Relaxed structures from a DFT study of interstitial O near the interface of amorphous ZrO2 on amorphous SiO2

They can include metastable forms and reference structures, such as a clean host or a free molecule. Learned potentials proposed many of the starting structures, and made any amorphous part.

A periodic cell (O151Si35Zr40, charge -2), relaxed in r2SCAN:
226
Lattice="11 0 0 0 11 0 0 0 24.5741" pbc="T T T"
O 7.094 3.682 0.065
Zr 8.118 7.368 0.112
Si 8.047 2.343 0.179
Zr 3.325 10.781 0.211
O 1.341 3.233 0.549
O 0.766 8.722 0.498
O 7.071 1.193 0.828
Zr 4.359 7.592 0.938
O 9.387 2.765 1.022
O 1.627 0.317 1.225
Zr 10.682 4.626 1.163
O 6.292 7.985 1.231
O 8.844 5.783 1.289
O 9.068 8.717 1.429
Zr 10.819 10.38 1.361
Zr 7.298 10.098 1.499
O 3.96 0.89 1.872
O 3.428 9.25 1.92
O 9.056 0.157 2.046
Zr 2.221 2.126 2.183
O 0.631 5.921 2.36
O 3.435 6.676 2.501
O 4.125 3.341 2.551
Zr 5.654 1.938 2.716
O 7.396 2.94 2.768
O 5.853 10.807 2.942
O 0.226 1.483 2.974
Zr 7.832 4.944 2.958
O 0.27 9.132 3.005
Zr 9.294 1.939 3.175
O 9.844 4.139 3.151
Zr 1.685 7.629 3.306
O 7.593 9.187 3.342
O 1.561 3.555 3.493
O 5.91 5.482 3.464
Zr 9.392 8.318 3.513
Zr 3.729 10.44 3.558
Zr 3.954 5.044 3.746
O 2.598 1.048 4.027
O 8.334 6.643 4.086
O 8.226 0.637 4.449
Zr 0.273 5.046 4.455
O 2.784 8.77 4.537
O 10.94 7.152 4.589
O 5.436 1.743 4.675
O 2.189 5.993 4.685
O 7.753 4.321 4.917
Zr 6.739 10.104 4.922
Zr 1.132 2.077 5.106
O 9.991 2.429 5.236
O 4.744 10.195 5.244
O 3.801 3.819 5.398
O 6.185 8.173 5.416
O 9.327 9.13 5.409
Zr 6.72 6.179 5.547
O 0.307 0.217 5.643
O 4.599 6.197 5.667
O 1.193 3.961 5.945
Zr 9.269 0.436 6.176
O 10.016 5.352 6.182
Zr 4.236 8.321 6.237
Zr 4.442 2.134 6.388
Zr 9.89 7.405 6.501
Zr 8.722 3.746 6.595
O 2.407 1.611 6.731
Zr 2.771 5.184 6.722
O 7.405 10.599 6.814
O 7.09 4.928 7.123
O 8.021 7.169 7.08
O 8.339 1.871 7.242
O 2.965 9.749 7.191
Zr 1.067 10.173 7.161
O 0.558 8.187 7.353
O 4.906 0.462 7.546
O 3.114 7.048 7.557
O 5.868 2.709 7.746
O 10.089 10.527 7.891
O 5.119 8.687 8.001
O 3.391 3.69 8.057
O 1.22 5.52 8.132
Zr 6.781 0.859 8.342
O 0.115 2.857 8.271
Zr 1.913 2.242 8.733
O 8.873 4.134 8.681
O 5.382 5.725 8.725
O 1.523 0.188 8.872
Zr 7.63 5.932 8.852
Zr 3.853 10.477 8.986
Zr 1.682 7.349 9.093
O 9.664 6.508 9.219
Zr 10.798 4.594 9.326
Zr 5.127 3.804 9.389
Zr 4.818 7.46 9.55
O 8.46 0.96 9.739
O 3.636 1.524 9.69
O 3.099 8.732 9.701
O 5.974 10.42 9.721
O 6.89 7.562 9.939
O 0.369 8.817 9.928
Zr 10.231 10.642 9.888
O 6.081 2.131 10.319
O 6.938 4.501 10.257
O 3.228 6.271 10.284
O 1.435 3.539 10.501
Zr 8.088 2.844 10.601
O 0.759 6.099 10.652
O 9.015 9.257 10.821
Zr 10.205 7.493 11.023
O 0.011 0.963 11.087
O 9.879 3.761 11.078
Zr 6.993 9.347 11.076
O 4.037 3.818 11.188
O 5.027 8.418 11.52
O 3.836 10.732 11.562
Zr 4.281 1.771 11.664
Zr 2.475 5.124 11.687
Zr 0.238 2.634 12.066
O 8.764 6.54 12.092
Si 4.114 9.41 12.429
O 7.229 10.826 12.357
O 8.117 2.291 12.521
O 2.405 2.002 12.589
O 0.274 7.649 12.711
O 5.591 1.736 13.142
Si 7.122 1.197 13.189
O 7.14 8.193 13.18
O 2.829 8.738 13.165
O 0.909 4.365 13.252
O 3.37 5.91 13.335
Si 8.244 7.019 13.508
O 5.093 9.784 13.709
O 0.285 1.854 13.945
Si 1.839 1.476 14.036
O 2.029 10.914 14.231
Si 10.96 7.562 14.269
O 7.572 5.842 14.391
O 9.354 7.754 14.445
Si 6.085 8.693 14.352
Si 2.204 9.365 14.53
O 9.568 4.19 14.588
O 7.557 0.907 14.732
Si 0.166 4.596 14.697
Si 4.255 6.061 14.656
O 5.277 7.341 14.677
O 5.021 4.636 14.889
O 0.355 6.173 14.987
O 0.804 8.73 14.997
O 2.737 2.221 15.14
Si 8.305 4.809 15.4
O 7.018 9.389 15.488
O 3.222 9.215 15.78
Si 7.674 10.841 15.911
O 7.181 3.802 16.02
O 0.647 3.872 16.069
O 3.469 6.296 16.081
Si 5.566 3.898 16.225
O 4.926 2.429 16.494
O 9.21 10.835 16.465
Si 3.376 1.994 16.597
O 8.946 5.624 16.64
O 3.124 0.491 17.095
O 0.305 1.391 17.056
O 6.829 0.305 17.211
Si 3.344 9.914 17.219
Si 0.881 2.909 17.335
O 5.037 4.759 17.517
Si 4.271 6.201 17.488
O 2.481 2.89 17.612
O 5.503 7.244 17.646
Si 10.005 0.607 17.651
O 4.811 9.747 17.798
Si 8.959 5.734 18.235
O 2.388 9.148 18.269
Si 6.169 10.369 18.329
O 9.133 1.76 18.421
O 0.164 3.402 18.706
O 10.313 6.469 18.703
O 3.231 6.583 18.668
O 7.06 9.07 18.712
O 7.769 6.609 18.789
O 10.374 10.542 18.817
O 8.725 4.289 18.902
Si 6.514 7.553 18.868
Si 9.675 3.051 19.251
Si 2.636 7.951 19.338
O 5.934 0.237 19.656
O 1.235 7.619 19.983
Si 10.706 7.196 20.09
O 5.862 7.233 20.308
Si 9.864 10.162 20.314
O 9.859 8.548 20.41
O 3.616 8.47 20.531
O 8.374 10.713 20.616
Si 6.97 0.468 20.866
O 9.642 2.825 20.86
O 7.174 2.054 20.986
O 10.525 6.123 21.291
Si 4.701 7.591 21.369
O 10.855 10.877 21.377
Si 8.33 2.819 21.82
O 3.942 6.268 21.902
O 7.796 4.299 22.172
O 6.266 10.921 22.202
O 5.412 8.456 22.548
Si 0.406 0.324 22.831
O 0.972 1.862 22.794
Si 10.746 6.548 22.848
O 1.097 7.496 22.78
O 2.623 4.085 22.938
O 5.223 4.222 22.887
Si 3.886 5.129 23.078
O 1.701 10.269 23.109
O 8.545 2.023 23.217
O 9.498 7.435 23.305
Si 6.15 9.721 23.254
Si 6.717 4.622 23.355
Si 2.034 2.753 23.678
Si 1.602 8.683 23.725
O 6.809 6.157 23.751
O 10.909 5.314 23.873
O 10.415 0.033 24.042
O 7.556 9.364 23.961
O 3.204 1.706 24.077
O 3.19 8.627 24.06
O 3.921 5.912 24.482
O 5.299 10.225 24.548

A periodic cell (O151Si35Zr40, charge +1, net moment 1 μB), relaxed in r2SCAN:
226
Lattice="11 0 0 0 11 0 0 0 24.5741" pbc="T T T"
O 5.277 10.133 -0.002
O 7.055 3.675 0.1
Zr 8.097 7.341 0.085
Si 8.035 2.365 0.182
Zr 3.304 10.744 0.2
O 0.799 8.644 0.433
O 1.27 3.256 0.521
O 7.084 1.228 0.92
Zr 4.401 7.58 0.88
O 9.365 2.796 1.045
Zr 10.679 4.646 1.114
Zr 10.825 10.288 1.211
O 1.615 0.268 1.254
O 6.324 7.982 1.271
O 8.79 5.788 1.376
O 9.09 8.695 1.393
Zr 7.314 10.057 1.48
O 3.995 0.845 1.846
O 3.348 9.19 1.915
O 9.134 0.139 1.973
Zr 2.295 2.136 2.063
O 0.693 5.921 2.28
O 4.25 3.317 2.462
O 3.519 6.652 2.467
Zr 5.733 1.92 2.659
O 7.446 3.005 2.933
O 0.301 9.145 2.946
O 5.843 10.756 2.891
O 0.32 1.656 2.991
Zr 9.356 1.925 3.084
Zr 7.91 4.977 3.069
O 9.877 4.166 3.204
Zr 1.766 7.67 3.189
O 7.638 9.194 3.345
O 1.812 3.636 3.425
Zr 9.446 8.339 3.444
O 5.97 5.477 3.55
Zr 3.724 10.438 3.514
Zr 3.941 4.978 3.663
O 2.656 1.066 3.962
O 8.37 6.675 4.23
O 8.276 0.64 4.336
Zr 0.429 5.057 4.34
O 10.983 7.148 4.466
O 2.797 8.757 4.53
O 5.526 1.653 4.641
O 2.263 6.014 4.63
Zr 6.695 10.211 4.835
Zr 1.214 2.053 5.027
O 10.046 2.384 5.222
O 4.693 10.249 5.263
O 3.962 3.86 5.404
O 7.615 4.423 5.37
O 9.411 9.111 5.402
Zr 6.589 6.279 5.507
O 6.214 8.259 5.477
O 0.352 0.203 5.606
O 4.562 6.3 5.657
O 1.306 3.924 5.875
O 10.196 5.308 6.034
Zr 9.273 0.441 6.08
Zr 4.212 8.393 6.224
Zr 4.55 2.122 6.341
Zr 9.848 7.294 6.298
Zr 9.012 3.685 6.549
O 7.359 10.746 6.638
O 2.52 1.661 6.672
Zr 2.817 5.186 6.671
O 8.007 6.701 7.066
Zr 0.885 10.001 7.074
O 8.421 1.874 7.223
O 2.836 9.715 7.163
O 0.457 7.998 7.282
O 5.967 2.883 7.622
O 3.164 7.053 7.552
O 4.956 0.542 7.771
O 10.008 10.51 7.837
O 3.425 3.729 8.055
O 1.24 5.475 8.117
O 5.061 8.841 8.063
O 0.045 2.925 8.19
Zr 6.902 0.964 8.329
O 5.664 5.762 8.409
O 8.844 4.28 8.48
Zr 1.878 2.285 8.598
O 1.433 0.172 8.701
Zr 3.575 10.496 8.924
Zr 7.715 5.977 9.007
Zr 1.721 7.308 9.025
O 7.458 9.932 9.001
Zr 5.159 3.901 9.296
Zr 10.805 4.612 9.346
O 9.672 6.48 9.483
Zr 4.863 7.481 9.501
O 3.413 1.468 9.684
O 8.565 1.163 9.756
O 3.118 8.669 9.751
O 0.409 8.82 9.809
Zr 10.239 10.723 9.84
O 6.481 10.242 9.86
O 6.923 7.542 9.979
O 6.044 2.115 10.136
O 3.428 6.117 10.115
O 6.938 4.536 10.294
O 1.414 3.568 10.436
O 0.914 6.162 10.643
Zr 8.005 2.822 10.774
O 0.145 0.987 10.973
O 9.828 3.733 11.038
O 9.234 9.376 11.01
O 4.08 3.769 11.111
Zr 10.39 7.604 11.099
O 4.002 10.649 11.372
O 5.147 8.33 11.527
Zr 7.309 8.906 11.506
Zr 4.217 1.744 11.583
Zr 2.553 5.096 11.618
Zr 0.263 2.631 12.033
O 8.622 7.055 12.139
O 7.21 10.713 12.307
Si 4.214 9.378 12.356
O 2.408 1.95 12.541
O 8.029 2.186 12.618
O 0.333 7.55 12.815
O 5.519 1.621 13.043
O 2.897 8.75 13.082
Si 7.021 1.043 13.204
O 0.951 4.33 13.196
O 3.387 5.893 13.255
O 7.173 8.297 13.557
Si 8.317 7.132 13.729
O 5.105 9.79 13.688
O 0.286 1.801 13.864
Si 1.843 1.432 14.006
O 2.034 10.87 14.182
O 9.593 4.133 14.448
O 7.679 5.837 14.414
Si 0.087 7.499 14.395
Si 2.336 9.343 14.5
Si 4.208 6.003 14.629
O 9.491 7.771 14.622
Si 5.928 8.724 14.574
Si 0.194 4.516 14.656
O 5.203 7.305 14.69
O 7.358 0.771 14.758
O 5.013 4.601 14.823
O 0.417 6.07 15.027
O 2.727 2.208 15.089
O 1.003 8.635 15.056
Si 8.363 4.694 15.364
O 3.41 9.246 15.718
O 6.776 9.406 15.768
O 7.168 3.743 15.931
O 0.625 3.749 16.001
O 3.367 6.205 16.017
Si 7.536 10.855 16.053
Si 5.553 3.878 16.178
O 4.881 2.427 16.474
O 9.103 10.88 16.484
Si 3.329 1.976 16.57
O 9.104 5.358 16.627
O 3.014 0.465 17.012
O 0.241 1.366 17.093
Si 3.333 9.907 17.2
Si 0.833 2.88 17.337
O 6.783 0.393 17.372
O 5.059 4.8 17.44
Si 4.15 6.159 17.447
O 2.437 2.865 17.592
Si 9.918 0.624 17.683
O 5.229 7.357 17.651
O 4.723 9.886 17.942
O 2.356 9.02 18.125
Si 8.883 5.708 18.18
O 7.566 6.571 18.322
O 9.088 1.801 18.464
Si 6.113 10.412 18.458
O 3.064 6.43 18.617
O 0.103 3.46 18.665
O 10.141 6.565 18.69
O 6.971 9.062 18.742
Si 6.401 7.543 18.759
O 10.254 10.514 18.809
O 8.661 4.351 19.021
Si 2.571 7.862 19.248
Si 9.638 3.101 19.278
O 5.899 0.228 19.813
O 1.159 7.648 19.928
Si 10.631 7.225 20.07
O 5.897 7.123 20.244
Si 9.82 10.167 20.33
O 3.616 8.368 20.399
O 9.797 8.559 20.476
O 8.361 10.743 20.719
O 9.658 2.855 20.89
Si 6.967 0.516 20.97
O 7.175 2.104 21.034
O 10.481 6.12 21.255
Si 4.722 7.553 21.271
O 10.905 10.881 21.305
Si 8.35 2.855 21.847
O 3.966 6.264 21.889
O 7.824 4.33 22.242
O 6.285 0.019 22.343
O 5.425 8.496 22.419
O 1.102 7.461 22.716
Si 0.445 0.316 22.751
O 1.02 1.848 22.751
Si 10.729 6.545 22.798
O 2.615 4.091 22.929
O 5.213 4.198 22.887
Si 3.888 5.126 23.053
O 1.731 10.253 23.083
O 8.552 2.036 23.246
Si 6.134 9.706 23.236
O 9.497 7.429 23.309
Si 6.691 4.613 23.377
Si 1.636 8.639 23.649
Si 2.007 2.777 23.664
O 10.865 5.315 23.847
O 6.748 6.152 23.791
O 10.434 0.018 23.948
O 3.215 8.605 24.015
O 7.535 9.325 23.962
O 3.142 1.762 24.239
O 3.916 5.905 24.466

A periodic cell (O151Si35Zr40, charge +2), relaxed in HSE06:
226
Lattice="11 0 0 0 11 0 0 0 24.5741" pbc="T T T"
O 7.059 3.669 0.133
Zr 8.093 7.359 0.098
Si 8.051 2.372 0.2
Zr 3.316 10.744 0.224
O 1.256 3.273 0.549
O 0.812 8.651 0.455
Zr 4.406 7.581 0.895
O 7.115 1.232 0.953
O 9.372 2.817 1.072
Zr 10.68 4.663 1.122
Zr 10.849 10.28 1.227
O 1.639 0.247 1.317
O 6.313 8.02 1.277
O 8.802 5.794 1.391
O 9.076 8.701 1.425
Zr 7.334 10.065 1.495
O 4.019 0.858 1.867
O 3.397 9.21 1.926
O 9.166 0.137 1.994
Zr 2.306 2.136 2.063
O 0.706 5.923 2.313
O 4.273 3.322 2.498
O 3.512 6.656 2.482
Zr 5.751 1.93 2.668
O 5.872 10.781 2.906
O 0.335 1.674 3.009
O 7.464 2.995 2.966
O 0.303 9.105 2.957
Zr 9.377 1.919 3.085
Zr 7.925 4.961 3.051
O 9.884 4.178 3.223
Zr 1.743 7.631 3.193
O 1.827 3.631 3.442
O 7.641 9.211 3.376
O 5.987 5.481 3.534
Zr 9.443 8.338 3.466
Zr 3.751 10.464 3.49
Zr 3.964 4.987 3.669
O 2.671 1.071 3.965
O 8.349 6.679 4.2
O 8.32 0.637 4.36
Zr 0.447 5.047 4.356
O 10.983 7.134 4.484
O 2.827 8.737 4.53
O 5.531 1.638 4.654
O 2.272 6.016 4.651
Zr 6.718 10.239 4.841
Zr 1.233 2.066 5.012
O 10.075 2.387 5.229
O 4.705 10.234 5.236
O 3.987 3.872 5.422
O 7.599 4.448 5.378
O 9.416 9.066 5.419
Zr 6.629 6.317 5.454
O 6.193 8.294 5.545
O 0.394 0.207 5.612
O 4.584 6.312 5.611
O 1.336 3.929 5.884
O 10.201 5.31 6.025
Zr 9.32 0.465 6.095
Zr 4.162 8.374 6.098
Zr 4.541 2.117 6.324
Zr 9.887 7.294 6.323
Zr 9.008 3.691 6.511
O 7.427 10.768 6.643
O 2.531 1.661 6.661
Zr 2.851 5.192 6.674
O 8.003 6.691 7.064
Zr 0.981 10.031 7.069
O 8.445 1.887 7.218
O 2.924 9.653 7.229
O 0.507 8.034 7.273
O 5.974 2.797 7.633
O 3.273 7.058 7.586
O 4.917 0.512 7.768
O 10.097 10.504 7.814
O 3.453 3.724 8.049
O 1.278 5.505 8.113
O 0.099 2.93 8.215
O 5.189 8.86 8.184
Zr 6.882 0.935 8.291
O 8.895 4.3 8.418
O 6.515 9.291 8.377
O 5.622 5.695 8.524
Zr 1.918 2.317 8.58
O 1.519 0.184 8.706
Zr 7.706 5.92 8.989
Zr 1.744 7.316 9.025
Zr 3.58 10.556 9.011
Zr 5.184 3.793 9.321
Zr 10.816 4.614 9.342
O 9.643 6.455 9.485
O 6.505 10.067 9.556
O 8.531 1.025 9.681
O 3.44 1.529 9.714
Zr 4.818 7.345 9.66
O 3.183 8.656 9.713
O 0.448 8.807 9.825
Zr 10.255 10.686 9.809
O 6.061 2.027 10.139
O 6.871 7.404 10.063
O 6.996 4.404 10.228
O 3.353 6.125 10.189
O 1.414 3.562 10.451
O 0.884 6.152 10.632
Zr 8.037 2.702 10.729
O 9.159 9.314 10.806
O 0.089 0.953 10.981
O 9.827 3.665 10.973
O 4.09 3.772 11.127
Zr 10.379 7.591 11.078
Zr 7.282 8.907 11.428
O 3.963 10.663 11.37
O 5.117 8.344 11.541
Zr 4.2 1.76 11.638
Zr 2.496 5.055 11.671
Zr 0.254 2.6 12.015
O 8.631 7.104 12.131
O 7.135 10.715 12.167
Si 4.196 9.403 12.374
O 2.388 1.954 12.557
O 8.06 2.116 12.568
O 0.301 7.617 12.792
O 5.539 1.626 13.039
O 2.89 8.775 13.104
Si 7.025 0.996 13.152
O 0.906 4.327 13.165
O 3.347 5.874 13.264
O 7.155 8.336 13.507
Si 8.305 7.183 13.715
O 5.097 9.822 13.688
O 0.26 1.82 13.851
Si 1.807 1.438 14.025
O 1.979 10.876 14.178
O 9.556 4.152 14.447
O 7.677 5.887 14.402
Si 0.062 7.532 14.373
Si 5.925 8.734 14.549
Si 2.317 9.363 14.521
Si 0.153 4.527 14.637
Si 4.19 6.021 14.628
O 5.178 7.326 14.635
O 9.475 7.824 14.605
O 7.413 0.669 14.675
O 4.992 4.623 14.819
O 0.38 6.086 14.964
O 2.703 2.2 15.099
O 0.995 8.633 15.061
Si 8.338 4.738 15.362
O 3.384 9.296 15.738
O 6.784 9.374 15.752
O 7.144 3.782 15.914
O 0.606 3.776 15.978
O 3.373 6.244 16.02
Si 7.549 10.822 16.023
Si 5.533 3.905 16.176
O 4.852 2.461 16.472
O 9.098 10.87 16.504
Si 3.307 2 16.587
O 9.074 5.399 16.626
O 3.001 0.498 17.053
O 0.212 1.4 17.069
Si 3.317 9.939 17.229
O 6.751 0.398 17.296
Si 0.804 2.91 17.321
O 5.051 4.826 17.436
Si 4.157 6.19 17.449
O 2.404 2.901 17.583
O 5.245 7.376 17.649
Si 9.914 0.64 17.686
O 4.71 9.907 17.96
Si 8.872 5.725 18.188
O 2.352 9.046 18.156
O 7.575 6.606 18.358
Si 6.114 10.444 18.425
O 9.074 1.807 18.468
O 0.072 3.481 18.648
O 3.078 6.461 18.619
O 10.14 6.555 18.712
O 6.971 9.099 18.721
Si 6.405 7.581 18.762
O 10.293 10.556 18.822
O 8.636 4.357 19.004
Si 9.615 3.114 19.271
Si 2.572 7.877 19.266
O 5.945 0.288 19.766
O 1.163 7.634 19.937
Si 10.633 7.233 20.079
O 5.899 7.179 20.249
Si 9.848 10.188 20.332
O 3.603 8.372 20.434
O 9.818 8.582 20.467
O 8.392 10.77 20.711
Si 6.991 0.525 20.949
O 9.645 2.88 20.886
O 7.178 2.111 21.075
O 10.475 6.151 21.284
Si 4.723 7.562 21.286
O 10.924 10.879 21.337
Si 8.356 2.867 21.865
O 3.991 6.257 21.897
O 7.829 4.334 22.279
O 6.298 10.982 22.297
O 5.42 8.479 22.461
O 1.101 7.489 22.738
Si 0.47 0.325 22.772
O 1.045 1.855 22.774
Si 10.729 6.574 22.82
O 5.223 4.201 22.925
O 2.631 4.097 22.968
Si 3.903 5.134 23.07
O 1.759 10.268 23.12
Si 6.135 9.711 23.236
O 8.576 2.055 23.27
O 9.496 7.445 23.346
Si 6.7 4.611 23.411
Si 2.006 2.794 23.698
Si 1.648 8.653 23.671
O 6.767 6.142 23.848
O 10.875 5.353 23.883
O 10.477 0.029 23.984
O 7.527 9.337 23.992
O 3.22 8.616 24.057
O 3.113 1.783 24.332
O 3.931 5.927 24.475
O 5.275 10.191 24.549

A periodic cell (O151Si35Zr40, charge +2), relaxed in HSE06:
226
Lattice="11 0 0 0 11 0 0 0 24.5741" pbc="T T T"
O 7.119 3.739 0.137
Zr 8.031 7.423 0.112
Si 8.053 2.404 0.209
Zr 3.334 10.735 0.245
O 1.267 3.267 0.567
O 0.854 8.728 0.661
O 7.074 1.286 0.917
Zr 4.346 7.564 0.903
O 9.349 2.822 1.134
Zr 10.748 4.536 1.197
O 6.229 8.077 1.163
O 9.063 8.844 1.31
O 1.681 0.251 1.36
Zr 7.274 10.136 1.404
Zr 10.812 10.412 1.449
O 8.69 6.241 1.843
O 4.037 0.886 1.914
O 3.513 9.285 1.913
O 8.995 0.173 2.094
Zr 2.287 2.093 2.103
O 0.683 5.869 2.334
O 3.44 6.693 2.515
O 4.162 3.37 2.554
Zr 5.679 1.973 2.746
O 0.161 1.408 2.974
O 7.407 3.003 3.046
O 0.103 9.041 3.037
O 5.919 10.788 2.951
Zr 9.247 1.881 3.183
Zr 1.607 7.61 3.237
Zr 9.274 8.037 3.223
O 7.529 8.983 3.195
O 9.822 4.14 3.258
Zr 7.885 4.992 3.305
O 1.532 3.466 3.443
Zr 3.78 10.473 3.512
Zr 3.97 5.068 3.713
O 5.954 5.44 3.727
O 2.567 1.009 3.968
Zr 0.37 4.967 4.427
O 10.868 7.058 4.446
O 8.114 0.513 4.519
O 8.303 6.603 4.518
O 2.764 8.751 4.503
O 5.298 1.7 4.657
O 2.17 5.99 4.663
Zr 6.782 9.923 4.748
Zr 1.155 1.971 5.045
O 4.788 10.109 5.198
O 10.003 2.249 5.265
O 9.09 9.06 5.346
O 3.858 3.867 5.391
O 6.117 8.051 5.447
O 7.612 4.334 5.547
O 4.44 6.246 5.639
O 0.338 0.094 5.715
Zr 6.53 6.124 5.845
O 1.283 3.856 5.892
Zr 9.315 0.203 6.095
O 10.131 5.232 6.114
Zr 4.103 8.338 6.058
Zr 9.788 7.292 6.234
Zr 4.468 2.202 6.405
O 2.445 1.613 6.702
Zr 9.028 3.53 6.682
Zr 2.795 5.158 6.665
O 7.057 10.335 6.99
O 8.272 1.636 7.128
O 8.07 6.708 7.171
O 0.498 8.038 7.155
Zr 0.974 10.061 7.28
O 2.923 9.649 7.382
O 3.338 7.03 7.625
O 4.889 0.613 7.675
O 5.937 2.921 7.694
O 6.814 9.14 7.705
O 5.404 8.896 7.841
O 9.895 10.312 7.818
O 3.441 3.685 8.034
O 0.043 3 8.141
O 1.297 5.535 8.084
O 5.849 5.763 8.183
Zr 6.736 1.102 8.458
Zr 1.863 2.25 8.623
O 8.798 4.175 8.597
O 1.046 0.381 8.779
Zr 1.709 7.408 8.861
Zr 7.835 6.029 9.093
Zr 4.017 10.461 9.136
Zr 10.871 4.617 9.337
Zr 5.129 4.015 9.377
O 9.83 6.463 9.373
Zr 4.906 7.338 9.461
O 8.473 1.159 9.735
O 3.386 1.341 9.7
O 3.294 8.558 9.666
O 0.481 8.907 9.676
O 6.011 10.502 9.788
Zr 10.152 10.79 9.813
O 6.916 7.607 9.893
O 3.874 5.801 10.105
O 6.035 2.24 10.153
O 6.895 4.648 10.328
O 1.417 3.55 10.401
O 1.145 6.28 10.574
Zr 8.043 2.952 10.722
O 9.094 9.273 10.732
O 9.888 3.76 11.015
Zr 10.459 7.657 11.03
O 10.912 0.951 11.153
O 4.023 3.649 11.172
Zr 7.072 9.351 11.151
O 5.114 8.336 11.426
O 3.861 10.595 11.456
Zr 4.194 1.683 11.64
Zr 2.608 5.065 11.645
O 8.97 6.655 11.998
Zr 0.269 2.623 12.065
O 7.42 10.888 12.27
Si 4.203 9.307 12.376
O 2.38 1.921 12.546
O 7.988 2.403 12.571
O 0.412 7.81 12.709
O 5.552 1.583 13.029
O 7.282 8.2 13.111
Si 7.112 1.176 13.192
O 1.031 4.349 13.152
O 3.494 5.905 13.181
O 2.972 8.69 13.211
Si 8.417 7.043 13.447
O 5.274 9.748 13.543
O 0.303 1.871 13.912
Si 1.839 1.424 14.035
O 2.001 10.855 14.139
O 7.735 5.859 14.294
Si 0.094 7.595 14.275
Si 6.203 8.662 14.299
O 9.491 7.79 14.402
O 9.659 4.184 14.453
Si 0.252 4.575 14.619
Si 4.34 6.054 14.554
O 5.38 7.316 14.554
Si 2.333 9.359 14.562
O 7.547 0.868 14.706
O 5.07 4.622 14.77
O 0.464 6.15 14.849
O 2.77 2.158 15.098
O 0.977 8.668 15.072
Si 8.407 4.787 15.322
O 7.105 9.354 15.439
O 3.391 9.335 15.774
O 7.223 3.827 15.902
O 3.502 6.325 15.924
Si 7.693 10.825 15.915
O 0.703 3.862 15.988
Si 5.607 3.924 16.141
O 4.932 2.478 16.442
O 9.204 10.877 16.506
Si 3.389 2.017 16.588
O 9.103 5.503 16.587
O 6.758 0.267 17.139
O 3.102 0.532 17.119
O 0.292 1.437 17.057
Si 0.884 2.951 17.31
Si 3.347 9.959 17.268
O 5.087 4.845 17.384
Si 4.232 6.233 17.38
O 2.485 2.94 17.563
O 5.356 7.369 17.622
Si 10.014 0.65 17.691
O 4.738 9.841 18
Si 8.935 5.732 18.173
O 2.342 9.094 18.189
Si 6.165 10.413 18.355
O 9.144 1.797 18.465
O 3.125 6.516 18.524
O 7.657 6.607 18.452
O 0.141 3.487 18.648
O 10.217 6.508 18.749
O 7.029 9.092 18.72
Si 6.463 7.575 18.783
O 8.688 4.331 18.927
O 10.409 10.594 18.856
Si 2.597 7.884 19.248
Si 9.676 3.115 19.254
O 6.047 0.377 19.618
O 1.231 7.564 19.98
Si 10.69 7.203 20.116
O 5.915 7.184 20.259
Si 9.901 10.186 20.343
O 3.625 8.366 20.421
O 9.893 8.577 20.455
O 8.426 10.753 20.657
Si 7.033 0.529 20.862
O 9.68 2.911 20.877
O 7.228 2.102 21.074
Si 4.723 7.548 21.283
O 10.509 6.15 21.352
O 10.881 10.862 21.452
Si 8.391 2.881 21.857
O 3.992 6.236 21.892
O 6.27 10.934 22.146
O 7.829 4.345 22.245
O 5.378 8.463 22.48
O 1.022 1.838 22.834
Si 0.425 0.313 22.887
O 5.235 4.195 22.937
Si 10.668 6.566 22.903
O 1.044 7.469 22.929
O 2.629 4.077 22.97
Si 3.905 5.117 23.069
Si 6.108 9.733 23.168
O 1.709 10.254 23.217
O 8.616 2.102 23.284
Si 6.718 4.624 23.392
O 9.43 7.46 23.351
Si 2.022 2.773 23.709
O 6.789 6.148 23.838
Si 1.592 8.665 23.824
O 7.499 9.373 23.93
O 10.713 5.346 24.002
O 10.47 0.06 24.144
O 3.194 8.614 24.097
O 3.124 1.782 24.36
O 3.909 5.899 24.48
O 5.288 10.316 24.464
